Within HSE06 on r²SCAN geometries, an In atom (bonded to 6 O at 2.14 to 2.41 Å) in amorphous In-Ga-Zn-O (In:Ga:Zn = 2:1:2) (no defects, quench #6) (remark: such values missed their lab check, which had only other elements; a learned potential made the glass) is found to have a ¹¹⁵In NMR quadrupolar coupling parameter C_Q of -153 MHz. An ordered monolayer of the amine C8H19N (R-NH2 → RNH2*, R = octyl) on bare WC(0001), ending in W was studied in optB88-vdW on rev-vdW-DF2 geometries (remark: this kind of calculation missed its lab check), where its most stable coverage by energy per molecule (among 3.9, 4.55 and 5.47) equals 3.90 molecules/nm². Interstitial Pt in Bi3SbTe6 [R-3m] (an ordered alloy) was studied in r²SCAN+rVV10, where its Bader charge of the Pt atom in charge state 0 equals -0.67 e. the metathesis reaction HfHF3 + BH3 → HfH2F2 + BH2F in the gas phase was studied in collision-limit rate theory on PW6B95-D3(BJ)//ωB97X-D3(BJ) (remark: not checked against measurements; no saddle was found, and the real rate may be far lower; the pair may be trapped as a complex), where its decadic logarithm of an upper limit on the reaction rate constant in cm³ per molecule per second at 100 °C in the high-pressure limit equals -19.4, its decadic logarithm of an upper limit on the reaction rate constant in cm³ per molecule per second at 200 °C in the high-pressure limit equals -17.1, its decadic logarithm of an upper limit on the reaction rate constant in cm³ per molecule per second at 300 °C in the high-pressure limit equals -15.6 and its decadic logarithm of an upper limit on the reaction rate constant in cm³ per molecule per second at 400 °C in the high-pressure limit equals -14.5. Within r²SCAN+rVV10, one Kr atom in amorphous LaAlO3 (at one cell's lowest site, centred 2.32 Å from the nearest atom of the undisturbed glass, closest contact Kr to O 2.80 Å, at rest) (remark: a learned potential made the glass; the energy may include a settling of the glass) is found to have a maximum guest harmonic frequency in the frozen-host approximation of 160 1/cm, a 2nd highest harmonic vibrational wavenumber of the guest in the rigid glass of 100 1/cm and a 3rd highest harmonic vibrational wavenumber of the guest in the rigid glass of 90 1/cm. Within HSE06 ΔSCF on r²SCAN+rVV10 geometries, a Hf atom (in C8H24HfN4; bonded to 4 N, and to Cl of the surface) of reacted Hf(NMe2)4 (turned into C8H24ClHfN4 (with Cl from the slab, on Ge)) on Ge(100)-(2×1), with one Cl on each dimer atom (coverage 0.78 per nm²) (remark: its lab check passed, but had no case like this; its calibration, in a metal, may not carry over; other products may be lower; less sure for a transition metal in a compound) is found to have a Hf 4f7/2 binding energy (referenced to the vacuum level of the adsorbate-free surface, calibrated to one measured line) of 20.64 eV. Within HSE06 hybrid DFT, a Na_Al center in sapphire (Al2O3) (charge +1, spin 3/2, about C3 symmetry, nucleus: Al with 6 O at 1.85 to 1.97 Å, 2.92 Å from the atom with the most spin, mean of 3 alike) (remark: the ground state is unsure) is found to have a quadrupole coupling constant CQ(²⁷Al) of 1.20 MHz, an EFG asymmetry parameter η of 0.26, a N↑ − N↓ in the atom's Voronoi cell of -0.003 electrons, a site-projected net spin of s character (PAW sphere) of -0.001 electrons and a PAW-sphere p spin population of the atom of -0.002 electrons. Within r2SCAN meta-GGA, a free-standing wire, 0.81 nm across and running along [110], of Mo3Al [Pm-3n, no. 223] (24 atoms per unit cell, composition Al6Mo18, T = 300 K, transport along the wire axis) (remark: not checked against measurements; magnetic here, unlike the bulk, perhaps spuriously; functionals differ widely on its moments; its moments gain little, and may vanish with more k-points; very sensitive to the Fermi level) is found to have a Sharvin conductance at a Fermi-level offset of -0.2 eV of 2.07 G₀, a Sharvin conductance at a Fermi-level offset of -0.1 eV of 2.05 G₀, a Sharvin conductance at a Fermi-level offset of +0.1 eV of 0.949 G₀ and a Sharvin conductance at a Fermi-level offset of +0.2 eV of 1.76 G₀. Within DD-PBE0 on HSE06 geometries, a N_B center in c-BN (charge -1, spin 1/2, about Cs symmetry, nucleus: N with 3 B at 1.48 to 1.51 Å, with the most spin) is found to have an isotropic hyperfine parameter A_iso of ¹⁴N of 69.3 MHz, a ¹⁴N anisotropic hyperfine constant b (A∥ = a + 2b) of 23.7 MHz, a ¹⁴N NQCC of -0.53 MHz and a N↑ − N↓ in the atom's Voronoi cell of 0.403 electrons. Within LAK on r²SCAN geometries, an In atom (bonded to 5 O; 3.17 Å from the defect) at an O vacancy (charge 0; the missing O was bonded to 1 In and 2 Ga; nearest metals Ga at 1.5 Å, In at 1.9 Å, Ga at 2.4 Å, In at 3.2 Å and Ga at 3.6 Å) in amorphous In-Ga oxide (In:Ga = 1:2) (remark: such values missed their lab check, which had only other elements; a learned potential made the glass) is found to have a ¹¹⁵In NMR quadrupolar coupling parameter C_Q of -269 MHz. Within DD-PBE0 on HSE06 geometries, Hg on Si's site in β-Si3N4 [P63/m] (charge -1, spin 1/2, about Cs symmetry) is found to have a net spin magnetization summed over all Hg sites of 0.15 electrons, a net spin magnetization summed over all N sites of 0.83 electrons and a net spin magnetization summed over all Si sites of 0.02 electrons. SiH2I2* → SiHI2* + H* on Si/Ti-terminated Ti5Si3(0001) was studied in harmonic transition-state theory on r²SCAN+rVV10//rev-vdW-DF2 (remark: the same calculation in rev-vdW-DF2 missed its lab check on barriers; run without spin, with rev-vdW-DF2's change with spin added; the program warned about an electronic state; the barrier may be too low, as DFT didn't follow the whole path; it probably has a faster way to split), where its log10(k_rev/s⁻¹) at 300 °C, per site at unit coverages equals -3.0 and its log10 of the reaction probability per gas-surface collision at 300 °C equals 0.0. the CCHCH2CHCCHCHCO* fragmentation step giving CHCHCCHCH2CHC* + CO* on an Pt(111) slab was studied in optB88-vdW//rev-vdW-DF2 (remark: not checked against measurements), where its reaction energy relative to isolated adsorbed species, without coadsorbate interactions equals -0.56 eV. A Pd_i center in cubic Y2O3 [Ia-3, no. 206] (in the energetically most favorable arrangement on its migration route) was studied in DFT (PBEsol) (remark: not checked against measurements), where its Ω_rel for q = +2 with EF at the valence-band maximum equals 10.0 Å³ and its Ω_rel for q = +2 with EF at the conduction-band minimum equals 18.2 Å³. Within PBEsol ΔSCF on r²SCAN+rVV10 geometries, a Hf atom (in C13H17HfO; bonded to O and 10 C, and to O of the surface) of reacted Hf(MeCp)2Me(OMe) (split into C13H17HfO (on O) and CH3 (on Ru)) on Ru(0001), with a quarter layer of O in hcp hollows (2×2) (coverage 0.57 per nm²) (remark: not checked against measurements; other products may be lower; less sure for a transition metal in a compound) is found to have a core-level Hf 4f7/2 binding-energy shift (relative to Hf bonded to O and 11 C in gaseous Hf(MeCp)2Me(OMe), after adding the adsorbate-free surface's work function) of 0.48 eV. A Sc_Zn center in zinc-blende ZnS [F-43m, no. 216] (most stable geometry for each charge state) was studied in DD-r²SCAN (remark: not checked against measurements), where its V_rel (q = 0) equals 12.2 Å³, its minimum dE_f/dε over defect orientations for biaxial tensile strain in the (001) plane, charge state 0 equals -58 meV/%, its upper bound over defect orientations of the formation energy change per unit tensile biaxial strain in the (001) plane, defect charge 0 equals -31 meV/%, its rate of change of the formation energy with uniaxial-stress tensile strain along [110], q = 0, lowest value over orientations equals -30 meV/% and its rate of change of the formation energy with uniaxial-stress tensile strain along [110], q = 0, highest value over orientations equals -16 meV/%. The band of the symmetric W-F stretch of F bonded to Mo and W (one mode per cell) at the reacting site before the step WF4* → WF3* + F* (earlier: WF6 dissociates at its bond to F, then the fragment gives F to the face) on bare Mo(110) (1.1 nm² cell) was studied in DFT (PBEsol) (remark: not checked against measurements), where its surface-normal component of the infrared intensity per cell equals 12 km/mol. Within ωB97X-D3(BJ), the complex of Ta(CH3O)4(SiH3) with SiH3OCH3 resulting from gas-phase silyl group transfer between Ta(CH3O)5 and Si2H6 (S = 0) is found to have a r(Ta–O) of the scissile bond of 2.18 Å, a MBO of the Ta–O bond that breaks in the reaction of 0.41, a length of the silicon–silicon bond that breaks during the reaction of 3.60 Å, a Mayer index for the Si–Si bond that undergoes scission of 0.00, a Ta–Si distance (bond formed in the reaction) of 2.69 Å and a Ta-Si MBO (bond formed on reaction) of 0.95. Within RPBE//r²SCAN+rVV10, the reaction SnI* + F* + HI(g) → SnI2* + HF(g) at a top Sn atom (originally bonded to 6 F) on (001) facet of SnF4 (1.65 nm² surface cell) (remark: not checked against measurements; a state may be metastable) is found to have a ΔE of ligand uptake of 0.59 eV. The band of the O-H stretch of weakly hydrogen-bonded OH bonded to Hf and Si (one mode per cell) at the reacting site after the step O-H* + HfCl4 → O-HfCl3* + HCl on 4H-SiC(0001) with 1 ML of OH atop the surface Si atoms (cell area 1.0 nm²) was studied in DFT (PBEsol) (remark: an idealized termination; the product may have lower forms), where its harm. freq. equals 3429 1/cm. Within TASK, Ga on Si's site near the interface of Si3N4 on the polar faces of GaN (2.6 Å into the amorphous Si3N4 from interface 1, the Ga face, (0001), of GaN against Si3N4, at a site bonded to 4 N) (remark: one site in one model; shallow levels aren't counted; the defect moves or rebonds away from this site) is found to have a stable charge state q at EF = EV (GaN) of 0.00 e and an equilibrium charge state with EF at the conduction band edge of GaN of -1 e. a bilayer of GaSe-type Ga2SeTe (Se-Ga-Ga-Te from the bottom) sliding from AbbA BaaB to AbbA CbbC stacking (anion positions in capital letters, lowest atomic plane first) was studied in optB86b-vdW (remark: not checked against measurements), where its lattice constant a (taken from the isolated layer and kept fixed) equals 3.935 Å, its change in the electrostatic potential jump, upper minus lower vacuum equals -28.6 mV and its switchable 2D sheet polarization (half the size of the change in dipole per area normal to the plane) equals 0.127 pC/m. Within r²SCAN on HSE06 geometries, a La_Hf center in ferroelectric orthorhombic HfO2 (charge 0, spin 1/2, about C1 symmetry, nucleus: La with 8 O at 2.29 to 2.97 Å, part of the defect, 2.32 Å from the atom with the most spin) (remark: a lower, rearranged state exists; the electron may be partly the host's own) is found to have a N↑ − N↓ in the atom's Voronoi cell of 0.033 electrons. Within DFT (PBEsol), Ruddlesden-Popper-type Ba4Ti3O10 (stress-free, space group Fmm2, the ideal Ruddlesden-Popper cell's axes a ≤ b) (remark: not checked against measurements) is found to have a mean octahedron–anion–octahedron bond angle of 174.5 degrees and a maximum angular distortion of the unit cell from 90° of 0.1 degrees.